[PBEsol on r2SCAN geometries] Cl-terminated Si0.5Ge0.5(100)-(2×1) (one Cl per dimer atom), recoil ejection of Cl from the surface, outermost Cl coordinated to 1 Ge of the surface, kicked straight out along the normal, lateral cell area 1.22 nm², 0 K (remark: not checked against measurements): frozen-atom removal energy (to take neutral Cl far away with every atom frozen) = 3.80 eV
[ωB97M-V//ωB97X-D3(BJ)] gaseous HfCl3(NSi2H6), name: trichloro(disilylamido)hafnium: Hf 5d share of the extra electron's orbital in the relaxed anion = 61 %, Hf 6s share of the extra electron's orbital in the relaxed anion = 20 %, Cl 3p share of the extra electron's orbital in the relaxed anion = 7 %, share of the extra electron's orbital in the relaxed anion that lies outside the free atoms' occupied shells = 8 %, root-mean-square radius of the extra electron's orbital in the relaxed anion = 1.8 Å
[rev-vdW-DF2] CH3Cl adsorbed on the Si/Ti-terminated Ti5Si3(0001) surface (remark: this method missed its lab check on binding energies; the program warned about an electronic state; some starts fell apart, so it may be short-lived): harmonic free energy of adsorption at 10 Pa (200 °C) = 0.34 eV, harmonic free energy of adsorption at 10 Pa (300 °C) = 0.56 eV, harmonic free energy of adsorption at 10 Pa (400 °C) = 0.78 eV
[harmonic transition-state theory on optB88-vdW//rev-vdW-DF2] reaction Al(iPr-amd)Cl* → AlCl* + iPr-amd* on Al-terminated θ-CuAl2(001), iPr-amd: N,N'-diisopropylacetamidinate (remark: the same calculation in rev-vdW-DF2 missed its lab check on barriers): log10 of the forward rate constant in s⁻¹ (200 °C) = 4.0, log10 of the forward rate constant in s⁻¹ (300 °C) = 5.7, log10 of the forward rate constant in s⁻¹ (400 °C) = 6.9, log10 of the backward rate constant in s⁻¹ (300 °C, per site at unit coverages) = 8.0
[RPBE//r2SCAN+rVV10] Si(111), with one H on each top Si atom, etch step (*Si)3SiH + NH3(g) → (*Si)2SiH(NH2) + *SiH (NH3 breaking the Si-Si back bond), 1.15 nm² cell (remark: not checked against measurements): adsorption energy before reaction (negative if bound) = 0.09 eV, reaction energy (from the separated reactants to the product) = 1.21 eV, reaction energy (from the separated reactants to the product, at the best site found) = 1.10 eV
[PBEsol] Hf0.5Zr0.5O2:Ce (Pca2₁, Ce on 12.5% of cation sites), (001) film, biaxial strain ε = -2%, one quasi-random cation arrangement in a Hf14Zr14Ce4O64 cell (remark: not checked against measurements): mean static permittivity (at fixed strain) = 25.4, static permittivity normal to the film (at fixed strain) = 28.1, mean optical permittivity = 5.67, static permittivity along the long axis a (at fixed strain) = 22.0, static permittivity along b (at fixed strain) = 26.2, static permittivity along the polar axis c (at fixed strain) = 28.1
[transition-state theory on rev-vdW-DF2//r2SCAN+rVV10] amorphous Si3N4 with 4.3 NH2 and 4.3 NH per nm², methoxo(methyl)bis(methylcyclopentadienyl)hafnium adsorbed on a full inhibitor layer of acetic acid (bound by AcOH + NH2* → C2H3O2* + NH3; 4.3 per nm²), 1.16 nm² cell, gas at 10 Pa (remark: not checked against measurements; one patch of a glass that a learned potential made; the slab has a lower form; with estimated vibrations): log10 of the equilibrium fractional coverage by the intact molecule, ignoring reactions (250 °C) = -8.6
[TASK] L12 Sn3La (remark: not checked against measurements; the lattice has imaginary phonons at 295 K in one or more functionals): ballistic conductance per area (across the (001) plane) = 0.796 ×10¹⁵ S/m², ballistic conductance per area (across the (110) plane) = 0.776 ×10¹⁵ S/m², ballistic conductance per area (across the (111) plane) = 0.771 ×10¹⁵ S/m², ballistic conductance per area (mean over all planes) = 0.787 ×10¹⁵ S/m²
[HISS + transition-state theory with r2SCAN prefactors] oxygen vacancy in amorphous In–Ga–Zn–O (In:Ga:Zn = 1:3:6), number of atoms: 154, sample index: 1 (remark: a learned potential made the glass; not checked against measurements): log10 of the defect's diffusivity in cm²/s (charge +2, at 100 °C) = -28.3, log10 of the defect's diffusivity in cm²/s (charge +2, at 200 °C) = -22.5, log10 of the defect's diffusivity in cm²/s (charge +2, at 300 °C) = -18.8, log10 of the defect's diffusivity in cm²/s (charge +2, at 400 °C) = -16.2
[transition-state theory on optB88-vdW//r2SCAN+rVV10] bare C54-TiSi2(001), butanethiol adsorbed, 1.57 nm² cell, gas at 10 Pa (remark: not checked against measurements; the slab has a lower form): log10 of the equilibrium fractional coverage by the intact molecule, ignoring reactions (250 °C) = -0.7
[B2GP-PLYP-D3(BJ)//ωB97X-D3(BJ)] dissociative attachment of a free electron to AlBr2 (gas phase, products AlBr⁻ and Br) (remark: not checked against measurements): thermochemical threshold energy at 0 K = 2.14 eV
[PBEsol] single Sc adatom on L12-Al3Sc(111) with mixed Al/Sc termination, bulk-terminated surface (remark: the same calculation in r2SCAN missed its lab check on pure metals' adatoms): migration barrier = 0.44 eV, activation energy of diffusion, formation plus migration (stoichiometric crystal at 300 °C) = 2.09 eV